DFT results

hybrid DFT (HSE06) gives YSc₂InGa₂N₆ (Cm, #8) (remark: doubtful: it includes the strain energy of another functional's geometry) a Sc₃InGa₂N₆–Y₃InGa₂N₆ mixing energy (Cm endmembers as reference) of 29.45 meV/atom.

DFT (PBEsol) predicts that ordered YSc₀.₅In₀.₅GaN₃ (Cm, #8) (remark: doubtful: the cell and its end members may not have kept one structure) has a Sc₃InGa₂N₆–Y₃InGa₂N₆ mixing energy (Cm endmembers as reference) of 18.77 meV/atom.